According to DFT-LDA, Ba$_{2}$RuZnO$_{6}$ in Fm-3m, no. 225 (remark: not the ground state) has a density of states within about 0.2 eV of the Fermi level of 0.599 states/eV per atom, a spin polarisation near the Fermi level of 64.42 % and a largest spin moment on one atom of 1.058 μB.

At the DFT (PBEsol) level, MoW$_{2}$ in Cmme, no. 67 shows a density of states within about 0.2 eV of the Fermi level of 0.529 states/eV per atom, a Drude plasma energy (mean over directions) of 7.682 eV and a resistivity times mean free path, ρλ (mean over directions) of 7.600 10⁻¹⁶ Ω m².